Computed values

1. hydroxylated monoclinic ZrO2(-111), with 4.5 bridging OH per nm², surface Zr atom (bonded to 7 O, and to O of the adsorbate; 1.7 Å below the adsorbate-free surface's top heavy atom) beside intact adsorbed Si(OEt)4, coverage 0.75 per nm²: r2SCAN ΔSCF on r2SCAN+rVV10 geometries (remark: its lab check passed, but had no case like this; its calibration, in a metal, may not carry over; a bond of the surface opens; less sure for a transition metal in a compound) Zr 3d5/2 core-level binding energy (CLBE, from the surface's pre-adsorption vacuum level, aligned to one measured peak) 186.40 eV
2. monoclinic HfO2(001) after fluorination, with 7.6 F atoms/nm² in bridge sites, N atom (bonded to H and 2 C, and to Hf of the surface; donating an H bond to O) of intact adsorbed HNMe2, coverage 0.95 × 10¹⁴ cm⁻²: PBEsol ΔSCF on r2SCAN+rVV10 geometries (remark: its lab check passed, but had no case like this; one of several forms of this termination; the surface is metastable, as it has a lower form) N 1s core-level binding energy (CLBE, from the surface's pre-adsorption vacuum level, aligned to one measured peak) 405.65 eV
3. amorphous In-Zn oxide (In:Zn = 1:5), O atom (bonded to 4 Zn; to 1 In and 3 Zn without the defect; 2.85 Å from the defect) at interstitial H (charge -1; as a hydroxyl; nearest metals Zn at 2.4 Å, Zn at 2.4 Å, Zn at 2.7 Å, Zn at 2.7 Å and Zn at 3.0 Å): LAK on r2SCAN geometries (remark: such values missed their lab check; a learned potential made the glass; it may ionize in a larger cell; metals trap two of the electrons, and in HSE06 such forms are almost never as stable as charge +1; includes a lasting rearrangement of the glass) ¹⁷O quadrupolar coupling constant C_Q 1.28 MHz
4. Si2CN4 (No. 41), Cd_Si defect: DD-RSH-CAM zero-phonon line energy E_ZPL for capture of an electron by the defect with charge -1 4.75 eV, relaxation energy E_rel (electron capture, initial charge -1) 1.16 eV, average vibrational quantum for electron capture by a centre of charge -1 102 meV, classical electron capture barrier for charge state -1 2.79 eV, emission peak energy for radiative electron capture in charge state -1 3.59 eV, spectral width of the emission at room temperature (e⁻ capture, initial q = -1) 0.82 eV
5. diamond-cubic Ge (No. 227), C_Ge–P_Ge complex, overall spin moment 1 μB when the defect charge is 0, 0 μB when it is -1: HSE (remark: the pair isn't bound at some charges) charge-state transition level (0/−1) referenced to the VBM 0.58 eV, charge-state transition level (0/−1) under the CBM 0.21 eV
6. alpha-quartz SiO2, Al_Si–C_Si complex, overall spin moment 2 μB when the defect charge is +1, 1 μB when it is 0: DD-r2SCAN (remark: the carrier changes its orbital on the way; such barriers missed their lab check, and real ones can be far lower) activation barrier for capture of a hole at charge 0, Marcus model 0.03 eV
7. V_N–H pair near the Si3N4/GaN heterointerface on the polar faces, interface 1, GaN (0001) (Ga face)/amorphous Si3N4, d = 1.2 Å into the Si3N4: HSE (remark: one site in one model; the passivant doesn't stay bonded at the defect; not checked against measurements) E_b,H (positive if bound) w.r.t. interstitial H 1.8 Å into amorphous Si3N4 at E_F = E_V(GaN) -2.98 eV, E_b,H (positive if bound) w.r.t. interstitial H 1.8 Å into amorphous Si3N4 at E_F = GaN mid-gap -1.27 eV
8. amorphous Ga-Zn mixed oxide with a molar Ga-to-Zn ratio of 5:1, O atom (bonded to 2 Ga and 1 Zn at 1.83 to 1.88 Å), sample 8, generated by quenching, no defect introduced: LAK on r2SCAN geometries (remark: such values missed their lab check; a learned potential made the glass) ¹⁷O quadrupolar coupling constant C_Q 4.41 MHz
9. a shorted capacitor of monoclinic (P21/c) ZrO2 (001) between Ta-ended TaN(111) electrodes, 8 cation planes thick, clamped to the polar phase's lattice, twofold axis a along the polar phase's long axis, rock-salt TaN strained to fit the film, abrupt single-domain model, at the wider of its two interfaces: r2SCAN+rVV10 (remark: not checked against measurements; the film reconstructed here) areal density of contacts between oxygen in the film and tantalum in the electrode 18.8 per nm², shortest contact distance between film O and electrode Ta atoms 2.06 angstrom, average O–Ta contact length (O in the film, Ta in the electrode) 2.21 angstrom, areal density of contacts between zirconium in the film and tantalum in the electrode 28.8 per nm², shortest contact distance between film Zr and electrode Ta atoms 2.81 angstrom, average Zr–Ta contact length (Zr in the film, Ta in the electrode) 3.35 angstrom
10. Ru (No. 194), Cu_Ru-C_i pair, 1.96 Å pair in a 96-site cell, 4 host atoms common to both first shells, C–Ru coordination number 5: PBEsol on rescaled r2SCAN geometries (remark: not checked against measurements) binding energy (positive for attraction) 0.186 eV
11. cubic In2O3, Zn_In–V_In complex, first In site 6-coordinate by O, mean 2.18 Å, second In site 6-coordinate by O, mean 2.19 Å, spin-only moments 0 μB (charge -2) and 1 μB (charge -3), charge -2 in a higher-lying local minimum: HISS (remark: one charge is never the lowest (negative U); the pair isn't bound at some charges) mass-weighted structural difference ΔQ = (Σ m_i ΔR_i²)^½ between charge states -2 and -3 7.62 amu^½ Å, maximum atomic displacement between charge states -2 and -3 1.41 angstrom
12. Si0.5Ge0.5(100)-2×1 with 1 ML of Cl (one on every dimer atom), surface Si atom (bonded to Cl and 2 Ge, and to N of the adsorbate; 1.9 Å below the adsorbate-free surface's top heavy atom) beside reacted NF3 (split into FN (on Ge and Si), F (on Si) and F (on Ge)), coverage 0.82 × 10¹⁴ cm⁻²: r2SCAN+rVV10 (remark: one random arrangement of the alloy; other products may be lower) Si–Cl bond length 2.04 angstrom, distance from Si to its nearest bonded Ge neighbour 2.35 angstrom, largest bond length d(Si–Ge) 2.40 angstrom, Si(surface)-N(adsorbate) bond distance 1.73 angstrom
13. the reaction Ir(MeCp)(cod)* → Ir(cyclo[C(CH2)CHCHCHCH])(cod)* + H* on Ir(211) precovered with 7.7 O per nm², 1.82 nm² cell, cod: 1,5-cyclooctadiene: r2SCAN+rVV10//rev-vdW-DF2 (remark: the same calculation in rev-vdW-DF2 missed its lab check on clean surfaces' barriers) saddle-point energy with respect to the gaseous reactant -2.11 eV
14. α-Al2O3 (No. 167), C_O–Ge_Al complex, lowest-energy structure taken separately for each charge: r²SCAN (remark: not checked against measurements) V_rel (q = +1, E_F = VBM) 6.9 Å³, defect relaxation volume in charge state +1 at E_F = E_CBM 14.9 Å³
15. rhombohedral LaAlO3, F_O–Mg_Al complex, charge state 0: r²SCAN mean Bader charge per atom for 4 O atoms lying 2.2 Å from the defect center -1.52 e, Bader charge on a single La atom at 2.8 Å from the defect centre 2.16 e, mean Bader charge per atom for 2 La atoms lying 2.9 Å from the defect center 2.15 e, Bader charge on a single Al atom at 2.9 Å from the defect centre 2.52 e, Bader charge on a single O atom at 3.0 Å from the defect centre -1.52 e, Bader charge on a single La atom at 3.0 Å from the defect centre 2.15 e
16. amorphous InGaZnO_x (In/Ga/Zn molar ratio 3/2/1), In atom (bonded to 6 O at 2.12 to 2.64 Å), sample 8, generated by quenching, no defect introduced: LAK on r2SCAN geometries (remark: such values missed their lab check, which had only other elements; a learned potential made the glass) ¹¹⁵In NMR quadrupolar coupling parameter C_Q 207 MHz
17. TiN(111) slab capped by a complete layer of NH in place of the next N plane, B atom (in BCl2; bonded to 2 Cl, and to N of the surface) of the adsorbed product of the step N-H* + BCl3 → N-BCl2* + HCl, coverage 1.08 × 10¹⁴ cm⁻²: r2SCAN ΔSCF on r2SCAN+rVV10 geometries (remark: not checked against measurements; an idealized termination; the product may have lower forms) shift in B 1s core ionisation energy (binding energy plus adsorbate-free surface work function) relative to boron attached to 3 Cl in BCl3 gas -6.08 eV, initial-state B 1s binding energy shift (vs. B bound to 3 Cl in gaseous BCl3, work function of the adsorbate-free surface added) -3.01 eV, final-state (FS) term of the B 1s CLS (ref. B bound to 3 Cl in BCl3 gas, adsorbate-free surface WF added) -3.07 eV
18. MoS2 (No. 194), 2H polytype, [0001] uniaxial tension, all other stress components zero: optB88-vdW true stress at 1% elongation 0.44 GPa, true stress at 2.5% elongation 0.93 GPa, true stress at 5% elongation 1.46 GPa, true stress at 7.5% elongation 1.77 GPa, true stress at 10% elongation 1.88 GPa, true stress at 12.5% elongation 1.90 GPa
19. bare Pt(111), ordered monolayer of the sulfonic acid C18H38O3S (R-SO3H → RSO3* + ½ H2, R = octadecyl), 3.75 molecules per nm², 1 per cell: BEEF-vdW on rev-vdW-DF2 geometries (remark: this kind of calculation missed its lab check; such changes were mostly too negative) WF shift vs. uncoated substrate -0.06 eV
20. Al(CH3CH(CH2)CH3)2(CH3) adsorbed on Al-terminated D023-ZrAl3(110): detailed balance with unit sticking on optB88-vdW//rev-vdW-DF2 (remark: the same calculation in rev-vdW-DF2 missed its lab check on binding energies; some starts fell apart, so it may be short-lived) log10 of the rate constant for desorption in s⁻¹ at 200 °C 4.9, log10 of the rate constant for desorption in s⁻¹ at 300 °C 7.4, log10 of the rate constant for desorption in s⁻¹ at 400 °C 9.2
21. amorphous Hf2Si2O5N2 network, one Ar atom: r2SCAN on r2SCAN+rVV10 geometries (remark: not checked against measurements; a learned potential made the glass; in some cells what the saddle joins is unconfirmed, or the top is approximate, as no saddle converged) median permeation barrier over 5 cells (highest point on the lowest-barrier path through the glass, relative to the free gas) 3.70 eV
22. amorphous Ga-Zn mixed oxide with a molar Ga-to-Zn ratio of 2:1, Zn atom (bonded to 4 O; 3.17 Å from the defect) at an O vacancy with two H 3.4 and 5.8 Å away (charge +2; as one H on metal and a hydroxyl; the missing O was bonded to 2 Ga and 1 Zn; the metals nearest to the vacant site are Ga at 1.7 Å, Ga at 2.0 Å, Zn at 2.2 Å, Ga at 3.3 Å and Zn at 3.4 Å): LAK on r2SCAN geometries (remark: such values missed their lab check; a learned potential made the glass; includes a lasting rearrangement of the glass; the sign means little, as η is near 1) C_Q(⁶⁷Zn) -29.6 MHz
23. amorphous In-Zn mixed oxide with a molar In-to-Zn ratio of 2:1, O atom (bonded to 3 In and 1 Zn; 2.84 Å from the defect) at interstitial H (charge -1; as H on metal; nearest metals Zn at 1.6 Å, Zn at 1.8 Å, Zn at 2.9 Å, In at 2.9 Å and In at 3.1 Å): r²SCAN (remark: not checked against measurements; a learned potential made the glass; usually not the lowest form at this charge; without the cell's charged background, about 0.2 eV higher per unit of positive charge; with the core hole its sign may differ) ΔE_B(O 1s, initial state) with respect to the pristine-film O average 0.62 eV, ΔE_B(O 1s, initial state) with respect to the same site in the defect-free cell -0.14 eV
24. substitutionally Sn-doped MgZnO2 (Pmc21, 6.25% of Zn sites, 1.3×10²¹ cm⁻³), periodically doped ordered alloy, neutral impurities, r2SCAN cell parameters from before doping, excluding SOC: HSE06 on r2SCAN geometries (remark: not checked against measurements; one dopant per cell can't show mixed charge states) free carriers per dopant in the host bands 0.00
25. the gas-phase dissociative electron attachment e⁻ + Sn(NHMe)(NEtMe) → Sn(NHMe) + NEtMe⁻: CCSD(T)//ωB97X-D3(BJ) (remark: not checked against measurements) thermodynamic energy threshold E_thr at 0 K 2.10 eV
26. amorphous In-Zn oxide (In:Zn = 1:1), In atom (bonded to 5 O and 1 H; to 6 O without the defect; 2.07 Å from the defect) at an O vacancy holding one H (charge -1; as H on metal; the missing O was bonded to 3 In; nearest metals In at 2.1 Å, In at 2.2 Å, In at 2.3 Å, Zn at 3.1 Å and Zn at 3.2 Å): r²SCAN (remark: such values missed their lab check, which had only other elements; a learned potential made the glass; it may ionize in a larger cell; metals trap two of the electrons, and in HSE06 such forms are almost never as stable as charge +1; the sign means little, as η is near 1) ¹¹⁵In NMR quadrupolar coupling parameter C_Q -120 MHz, EFG asymmetry parameter η 0.93
27. diamond cubic Si, Se_Si–Se_Si complex, charge +1, spin 1/2, about D3d symmetry, nucleus: Si with 4 Si at 2.35 to 2.37 Å, 3.74 Å from the atom with the most spin, mean of 12 alike: DD-PBE0 on HSE06 geometries (remark: probably depends on the cell's size; sensitive to the k-mesh) site spin magnetisation (Voronoi-cell integration) 0.008 electrons
28. amorphous SnO2 network, one H2 molecule, static, min.-energy site, 1 cell, d(center–nearest atom) = 1.55 Å in pristine glass, min. contact d(H···O) = 2.14 Å: r2SCAN+rVV10 (remark: a learned potential made the glass; bonds of the glass change; for the intact gas, which may also react with the glass) highest harmonic vibrational wavenumber of the guest in the rigid glass 4050 1/cm, ω_harm of the guest (2nd highest mode, fixed host) 900 1/cm, 3rd highest harmonic frequency from the guest-only partial Hessian 730 1/cm, 4th largest harmonic wavenumber of the guest species with the host immobilized 540 1/cm, 5th largest harmonic wavenumber of the guest species with the host immobilized 390 1/cm, 6th largest harmonic wavenumber of the guest species with the host immobilized 300 1/cm
29. Pt(111)/Pca2_1-Hf0.5Zr0.5O2(111)/Pt(111) junction in short circuit, 6 cation planes thick, ordered alloy, fcc Pt strained to fit the film, abrupt single-domain model, polarization counted from cubic fluorite, with La in place of all the outermost cations and 1/2 O removed for each outermost cation at its top interface, polarized away from the top interface: RPBE on r2SCAN+rVV10 geometries (remark: not checked against measurements; an electrode reconstructed in the reference capacitor) top-interface n-type SBH change from its stoichiometric value 0.93 eV
30. V at the coincidence interface of Mo(001) with TiN(001), one solute atom per 0.79 nm², matched at 8:9 surface cells, rotated by 45°, TiN strained by -0.7% and -0.7%: GGA-PBEsol (remark: not checked against measurements; an idealized interface, with no sites tried inside the TiN) ΔE_seg for the most stable segregation site, bulk Mo substitutional reference (negative = attractive) -0.19 eV
31. interface-adjacent O vacancy for o-HfO2(100) on a-Al2O3, distance to interface 1 = 4.2 Å, in a-Al2O3, Al coordination number 3: HSE (remark: one site in one model) integrated spin density in charge state 0 0.00 Bohr magnetons, shortest Al···Al separation across the vacancy, charge state 0 2.69 angstrom
32. gas-phase dissociative electron attachment e⁻ + La(vinyl)3 → La(vinyl)2 + C2H3⁻: B2GP-PLYP-D3(BJ)//ωB97X-D3(BJ) (remark: not checked against measurements) thermodynamic energy threshold E_thr at 0 K 2.76 eV